At the r2SCAN level, Cu segregant at the Σ11 (113)[1-10] STGB in fcc Al (lowest-energy interstitial site, one solute atom per 0.93 nm²) (remark: this method missed its lab check) shows an impurity segregation energy with respect to the substitutional position in bulk Al (negative = attractive) of 0.29 eV.

According to r2SCAN, Cu at the Al(111)/TiN(111) coincidence interface with Ti-terminated TiN (solute on the most open Al site, one per 0.90 nm², 13:12 cell match, 16.1° rotation, TiN strain -1.7% and -1.7%) (remark: not checked against measurements; an idealized interface, with no sites tried inside the TiN) has an impurity segregation energy with respect to the substitutional position in bulk Al (negative = attractive) of 0.52 eV.